pristine RuAl(110), C atom (bonded to 3 F and C) of intact adsorbed CF3COOH, coverage 1.00 per nm² / r²SCAN on r²SCAN+rVV10 geometries / ground-state QTAIM charge of C 1.85 e / C Bader charge (core-hole state, incl. hole charge) 0.85 e / screening electrons gained by the adsorbate with the core hole (Bader count, which overstates charge transfer) 0.59
α-quartz SiO2 (P3221), C on Si's site next to a vacancy of Si, charge 0, atom: C with 4 O at 1.36 to 1.48 Å, part of the defect / r2SCAN meta-GGA / C Bader charge q (ground state) 2.24 e
(2×2)-O_hcp/Ru(0001) at θ_O = 0.25, C atom (bonded to 3 H and C; one of 2 alike) of intact adsorbed acetone, coverage 0.99 per nm² / r²SCAN on r²SCAN+rVV10 geometries / ground-state QTAIM charge of C -0.07 e / C Bader charge (core-hole state, incl. hole charge) -1.14 e / screening electrons gained by the adsorbate with the core hole (Bader count, which overstates charge transfer) 0.51 / spread of the C 1s initial-state shifts across like atoms (highest minus lowest) 0.19 eV
pristine TiN(100), C atom (bonded to 2 O and C) of intact adsorbed EtCOOH, coverage 0.86 per nm² / r²SCAN on r²SCAN+rVV10 geometries (remark: at best metastable, as a reacted form is lower) / ground-state QTAIM charge of C 1.59 e / C Bader charge (core-hole state, incl. hole charge) 0.30 e / screening electrons gained by the adsorbate with the core hole (Bader count, which overstates charge transfer) 1.10
pristine molybdenum (110) substrate, C atom (in C8H10O2Ru; bonded to 3 H and C; one of 2 alike) of the adsorbed product of the step Ru(dmbd)(CO)3 → Ru(dmbd)(CO)2* + CO* (dmbd = 2,3-dimethylbutadiene), coverage 0.89 per nm² / r²SCAN on r²SCAN+rVV10 geometries (remark: the product may have lower forms) / ground-state QTAIM charge of C 0.02 e / spread of the C 1s initial-state shifts across like atoms (highest minus lowest) 0.10 eV
monoclinic hafnium dioxide, C–C complex (CO–CO), charge -2, on the O site with 4 Hf at 2.14 to 2.25 Å and the O site with 3 Hf at 2.04 to 2.14 Å, atom: C with 1 C at 1.55 Å and 4 Hf at 2.11 to 2.25 Å, part of the defect / r2SCAN meta-GGA / C Bader charge q (ground state) -1.43 e
Si(100)-(2×1) with one OH and one H coadsorbed on each dimer in a non-alternating arrangement along the row, C atom (in CO2; bonded to 2 O, and to Si of the surface) of reacted CO2 (inserted into a surface Si-Si bond), coverage 0.85 per nm² / r²SCAN on r²SCAN+rVV10 geometries (remark: other products may be lower) / ground-state QTAIM charge of C 1.02 e
bare MgO(100), C atom (bonded to 3 H and C) of intact adsorbed EtOH, coverage 0.71 per nm² / r²SCAN on r²SCAN+rVV10 geometries / ground-state QTAIM charge of C 0.07 e / C Bader charge (core-hole state, incl. hole charge) -1.08 e / screening electrons gained by the adsorbate with the core hole (Bader count, which overstates charge transfer) 0.09
O-covered Ir(111) (0.25 ML, fcc sites, 2×2), C atom (bonded to 2 H and 2 C; one of 2 alike) of intact adsorbed BuSH, coverage 0.98 per nm² / r²SCAN on r²SCAN+rVV10 geometries (remark: the hole is probably overscreened in this small cell) / C Bader charge (core-hole state, incl. hole charge) -1.06 e / screening electrons gained by the adsorbate with the core hole (Bader count, which overstates charge transfer) 0.31
4H-SiC (P63mc), P on C's site next to interstitial C, 4H polytype, charge -1, on the C site with 4 Si at 1.88 to 1.90 Å, atom: C with 1 C at 1.47 Å and 3 Si at 1.70 to 1.93 Å, part of the defect / r2SCAN meta-GGA / C Bader charge q (ground state) -1.88 e
pristine tungsten (110) substrate, C atom (bonded to 2 H and 2 C; C-C 1.52 to 1.53 Å) of intact adsorbed HexSH, coverage 0.88 per nm² / r²SCAN on r²SCAN+rVV10 geometries (remark: at best metastable, as a reacted form is lower; the hole is probably overscreened in this small cell; a charge-transfer final state, so the main line may lie higher) / C Bader charge (core-hole state, incl. hole charge) -1.06 e / screening electrons gained by the adsorbate with the core hole (Bader count, which overstates charge transfer) 0.51
alpha-aluminium oxide (R-3c), C–O complex (C_Al–O_i), charge +1, atom: C with 4 O at 1.38 to 1.42 Å, part of the defect / r2SCAN meta-GGA / C Bader charge q (ground state) 2.12 e